First-principles data

## Na2ZnGeS3Te [Cm]
r²SCAN results
mass density: 3.518 g/cm3
nearest-neighbor distance averaged over all atoms: 2.425 Å
unit cell dimension a: 7.750 Å
b-axis length: 7.612 Å
c: 6.923 Å
conventional unit cell angle β: 109.5 degrees

## rock-salt cadmium monosulfide [Fm-3m], +4.5% uniaxial strain along [001], other dimensions held
r²SCAN results
lowest zone-center optical phonon frequency (negative if imaginary): -30.60 cm⁻¹

## InBiTe2 [C2/m]
MACE-MPA-0 (machine-learned potential) results
incompressibility: 26 GPa

## InGa3As3N [Pm], +1.2% uniaxial strain along [001]
r²SCAN results
lowest zone-center optical phonon frequency (negative if imaginary): 59.35 cm⁻¹

## Pd2Cl5F3 [Cm], -3.6% biaxial strain in the (001) plane
MS0 results
computed Eg (direct): 0.777 eV

## Cs2KInBr4 [P2/m], at 1.5 GPa
r²SCAN results
unit cell dimension a: 8.302 Å
b-axis length: 4.760 Å
c: 8.315 Å
mass density: 3.954 g/cm3
nearest-neighbor distance averaged over all atoms: 3.318 Å
minimum first-shell distance around Br: 3.242 Å

## MgCdSnS3 [P3m1], on the lattice of MgPbSnS3
HSEsol results
computed band gap: 1.37 eV

## Ti3Bi [Pm-3n]
GGA-PBEsol results
DOS within ~0.2 eV of EF: 1.773 states/eV per atom
second-order elastic constant C11: 201.9 GPa
second-order elastic constant C12: 76.25 GPa
second-order elastic constant C44: -8.73 GPa

## V3Fe5 [R32], on the lattice of Mn3Fe5
r²SCAN results
remark: doubtful
DOS within ~0.2 eV of EF: 0.571 states/eV per atom

## CdSn4SeTe4 [I4mm]
GGA-PBEsol results
remark: without LO-TO splitting
maximum zone-center phonon frequency (no LO-TO splitting): 131 cm⁻¹

## Rb2SiP2 [Ibam], on the lattice of K2SiP2
r²SCAN results
computed Eg (direct): 2.153 eV

## RbNaCdSe2 [I-4m2]
mBEEF results
effective mass of electrons: 0.24 m_e

## CuIn3Sb2S2 [P-4m2]
HSE12s results
lowest zone-center optical phonon frequency (negative if imaginary): 36.86 cm⁻¹

## Ba2Ga [I4/mmm]
PET-MAD-S 1.6 (machine-learned potential) results
Voigt–Reuss–Hill shear modulus: 8.92 GPa
Young's modulus E in the Hill approximation: 21.52 GPa
second-order elastic constant C11: 43.20 GPa
second-order elastic constant C12: 2.70 GPa
second-order elastic constant C13: 8.10 GPa
second-order elastic constant C33: 9.76 GPa

## In2GaAlSbP3 [P1]
r²SCAN results
atomic volume: 24.9 Å^3/atom

## Al2SeSH2 [P1]
r²SCAN results
computed band gap: 2.24 eV